1. Sr₂Pt₄In₃Bi (space group No. 115): r²SCAN mean Bader basin volume (Sr) 19.8 Å³, mean Bader basin volume (Pt) 28.4 Å³, mean Bader basin volume (In) 20.2 Å³, mean Bader basin volume (Bi) 26.1 Å³
2. TaVGe (space group No. 189): r²SCAN mean Bader basin volume (Ta) 16.2 Å³, mean Bader basin volume (V) 11.4 Å³, mean Bader basin volume (Ge) 18.5 Å³
3. Sc3ZnGa3 (space group C2/m): r²SCAN mean Bader basin volume (Sc) 12.6 Å³, mean Bader basin volume (Zn) 18.6 Å³, mean Bader basin volume (Ga) 25.1 Å³
4. Y3Bi2Se (space group Immm): r2SCAN+rVV10 mean Bader basin volume (Y) 17.1 Å³, mean Bader basin volume (Bi) 43.0 Å³, mean Bader basin volume (Se) 34.6 Å³
5. BaCaCdP2 (space group Cmc21): r2SCAN+rVV10 mean Bader basin volume (Ba) 28.4 Å³, mean Bader basin volume (Ca) 13.9 Å³, mean Bader basin volume (Cd) 21.5 Å³, mean Bader basin volume (P) 33.7 Å³
6. Nb₄V₃Mo₄ (space group No. 12): r²SCAN mean Bader basin volume (Nb) 16.0 Å³, mean Bader basin volume (V) 12.1 Å³, mean Bader basin volume (Mo) 18.4 Å³
7. CuN4S4Cl2 (space group Pnma): r2SCAN+rVV10 mean Bader basin volume (Cu) 10.4 Å³, mean Bader basin volume (N) 15.6 Å³, mean Bader basin volume (S) 17.9 Å³, mean Bader basin volume (Cl) 27.0 Å³
8. TiPd4Au2 (space group C2/m): r²SCAN mean Bader basin volume (Ti) 9.7 Å³, mean Bader basin volume (Pd) 16.1 Å³, mean Bader basin volume (Au) 17.7 Å³